Computed values

r²SCAN run on monoclinic BaV₂TeO₈ (P2₁/c) finished: elastic tensor component C44 = 16.4 GPa, elastic tensor component C55 = 20.1 GPa, elastic tensor component C66 = 33.5 GPa, elastic tensor component C15 = 1.7 GPa, elastic tensor component C25 = 6.6 GPa, elastic tensor component C35 = 10.0 GPa
r²SCAN+rVV10 run on rhombohedral intermetallic Ba₇LaRh₃ (R3m) finished: elastic tensor component C11 = 31.1 GPa, elastic tensor component C12 = 11.4 GPa, elastic tensor component C13 = 7.0 GPa, elastic tensor component C33 = 17.2 GPa, elastic tensor component C44 = 5.0 GPa, elastic tensor component C14 = 2.5 GPa